Simulation summary

We ran PET-OMat-S (machine-learned potential) on AgCoMn₂Sb₂ (space group R3m) and found that its volume is 19.2 Å³/atom.